DFT results

β-trisilicon tetranitride, Au_i defect, charge state -1
functional: r2SCAN meta-GGA
remark: such values missed their lab check; the frozen core may make Si's shifts 10 to 20% too large
initial-state chemical shift of the Si 2p binding energy with respect to the defect-free host, averaged over 3 atoms located 2.6 Å from the center of the defect: -0.30 eV
initial-state chemical shift of the Si 2p binding energy with respect to the defect-free host, averaged over 3 atoms located 3.1 Å from the center of the defect: -0.35 eV
initial-state Si 2p BE shift vs. pristine bulk (one atom, 4.0 Å from defect center): -0.38 eV

dissociation step *Al(CH3)3Br → *Al(CH3)2Br + *CH3 on the (111) facet of Al3Sc terminated by both Al and Sc
functional: rev-vdW-DF2
remark: this method puts whole depositions too far uphill; an adsorbate has partly split
ΔE_rxn (species adsorbed separately): -0.51 eV

amorphous InGaZnO4, H atom (of a hydroxyl; nearest O at 0.963 and 2.54 Å; its O has In at 2.12 Å (which has 6 O), In at 2.13 Å (6 O)) at interstitial H (charge +1; as a hydroxyl; nearest metals In at 2.6 Å, In at 2.7 Å, Ga at 3.0 Å, Ga at 3.0 Å and Zn at 3.4 Å)
functional: HSE06 on r2SCAN geometries
remark: such values missed their lab check, which had only other elements; a learned potential made the glass
²H quadrupole coupling constant C_Q: 0.313 MHz
η (EFG): 0.06

SiO2 glass, reaction Si-O + H2 → Si-H + H-O of one molecule with one Si-O bond, one scissile bond of 1.62 Å selected for a low-lying transition state, with 4 O around the target Si and 2 Si around the leaving O, whose other bond is at 132° to it
functional: rev-vdW-DF2 on r2SCAN+rVV10 geometries
remark: barely checked against measurements; a learned potential made the glass; probably about 0.2 eV too low, to judge by coupled cluster on molecules
barrier height ΔE‡ relative to the infinitely separated molecule and glass: 2.04 eV
ΔE‡ relative to the molecule's lowest minimum beside the bond: 2.13 eV

first transition state in the aqueous cleavage of the Si-O bond of Si(OH)2F-OSiH3 (a cluster model of SiO2) by water (helped by NH4⁺), 3 further explicit waters, etchant at 1 mol/L, associative path; at this point: Si-O forms
functional: B3LYP-D4/C-PCM
d(Si–O) for the bond to the leaving group: 1.616 Å
imaginary frequency magnitude: 170 cm-1
length of the partially formed Si-O bond: 2.283 Å
∠(incoming group···central atom–leaving group): 83 deg

organosilica glass (SiCOH) with equimolar CH3 and Si (model composition Si22C22O33H66), one Xe atom, lowest-energy interstitial site of one cell, centre 2.68 Å from the nearest pristine host atom, shortest contact with the host Xe···H 3.07 Å
functional: PBE0-D3(BJ) on r2SCAN+rVV10 geometries
remark: not checked against measurements; the glass is a bond-switching model
binding energy of the dissolved species in the host (free gas as zero, negative if bound): -0.31 eV

O-vacancy defect in a-In-Ga-Zn-O of metal composition In:Ga:Zn = 2:1:3 (atomic), number of atoms: 162, sample index: 1
functional: r2SCAN + transition-state theory
remark: a learned potential made the glass; not checked against measurements; corrected for the glass's own relaxation
log10 of the defect diffusion coefficient in cm²/s for charge state +2 at 100 °C: -26.0
log10 of the defect diffusion coefficient in cm²/s for charge state +2 at 200 °C: -20.8
log10 of the defect diffusion coefficient in cm²/s for charge state +2 at 300 °C: -17.5
log10 of the defect diffusion coefficient in cm²/s for charge state +2 at 400 °C: -15.2

the reaction CH3N* → CH2N* + H* on Ru(10-15)
functional: r2SCAN+rVV10//rev-vdW-DF2
remark: the same calculation in rev-vdW-DF2 missed its lab check
forward activation barrier from the adsorbed reactant: 0.55 eV

Al-doped m-HfO2 (P21/c), 6.25 cat% Al, with 1.56% compensating O vacancies, in-plane cell vectors of the polar phase's (111) plane scaled by +3% biaxial strain, own orientation of lowest energy, one special quasi-random Hf30Al2O63 cell
functional: GGA-PBEsol
remark: not checked against measurements
⟨ε^S⟩, static relative permittivity: 20.7
out-of-plane static permittivity at fixed strain, long axis about 55° and twofold axis about 55° from the film normal, with the normal inside the obtuse monoclinic angle: 18.7
orientationally averaged ε∞: 4.97
ε_min^S (static, smallest principal value): 16.4
median principal value of the static relative permittivity tensor, constant strain: 20.0
largest eigenvalue of the static dielectric tensor at fixed strain: 25.5

ruthenium monoaluminide (Pm-3m, #221), W substituting for Al at the (112) antiphase boundary, R = 1/2[11-1], after in-plane sliding away from the ideal structure
functional: r2SCAN meta-GGA
Bader charge on W at the site closest to the fault plane: 0.19 e
nearest-neighbour distance of W at the site closest to the fault plane: 2.528 Å
Bader charge of W far from the fault: 0.91 e
W nearest-neighbour distance far from the fault plane: 2.588 Å
ΔV_rel at a site remote from the fault plane: 3.4 Å³

reaction InCl(NH2)2(g) → In(NH2)2(g) + Cl(g)
functional: r2SCAN-D4//ωB97X-D3(BJ)
remark: not checked against measurements
bond cleavage energy at 0 K: 3.95 eV

SiO2/Si0.75Ge0.25(001) system with the in-plane lattice parameter fixed to that of Si, O atom (bonded to 2 Si at 1.62 to 1.63 Å with an angle of 145°; 2.6 Å from the defect's centre; 1.5 Å into the amorphous SiO2 from the interface) at an O vacancy with added F (charge +1; 1.8 Å into the amorphous SiO2 from the interface) in a stack
functional: HSE06 ΔSCF
remark: atoms' shifts narrowly missed their lab check; one small model of the interface; the alloy is an ordered stand-in
ΔEB(O 1s) relative to the same atom in the defect-free system: 0.99 eV

gas-phase dissociative ionization e⁻ + InMe2(CF3) → InMe(CF3) + CH3⁺ + 2 e⁻
functional: r2SCAN-D4//ωB97X-D3(BJ)
remark: not checked against measurements
thermodynamic threshold energy at 0 K: 12.57 eV

titanium diphosphide (Pnma, #62), r2SCAN cell and atomic positions, with c > a > b
functional: HSE06 + Boltzmann transport with a constant mean free path
remark: the same calculation in r2SCAN missed its lab check; so anisotropic that a polycrystal's value can lie far from the mean
ordinary RH at 295 K (H ∥ a, low-field limit, negative if electron-like): 1.72 ×10⁻¹⁰ m³/C
295 K ordinary Hall coeff. (low field, B along b, − for electrons, + for holes): -24.8 ×10⁻¹⁰ m³/C
initial slope dρ_H/dB of the ordinary Hall resistivity at 295 K for B ∥ c (negative if electron-like): -17.2 ×10⁻¹⁰ m³/C
orientationally averaged weak-field ordinary Hall coefficient at 295 K: -13.4 ×10⁻¹⁰ m³/C

neutral complex [VF5(H2O)] in water, octahedral coordination, spin singlet
functional: ωB97M-V/SMD//B3LYP-D4 with no outer waters
smallest V–F Wiberg bond index (WBI): 0.83
maximum V–F bond order (Wiberg): 0.93
Wiberg index of the vanadium–water bond: 0.32

lithium metaniobate (R3c, #161), LiNbO3-type crystal, [0001] compressive loading, cell otherwise free to relax
functional: r2SCAN meta-GGA
remark: past the first instability in r2SCAN
ε_trans (⊥ load, ⊥ [2-1-10]) at ε_axial = −18%: 5.0 %
ε_trans (⊥ load, ⊥ [2-1-10]) at ε_axial = −20%: 5.4 %
ε_trans (⊥ load, ⊥ [2-1-10]) at ε_axial = −22%: 5.6 %
ε_trans (⊥ load, ⊥ [2-1-10]) at ε_axial = −24%: 5.5 %
ε_trans (⊥ load, ⊥ [2-1-10]) at ε_axial = −26%: 5.4 %
ε_trans (⊥ load, ⊥ [2-1-10]) at ε_axial = −26.5%: 5.4 %